First-principles data

Calculations on BaY2MgO5 in Immm with r2SCAN meta-GGA yield an electron mass (along c) of 0.54 m_e, an electron mass (along a) of 0.96 m_e and an electron mass (along b) of 0.98 m_e.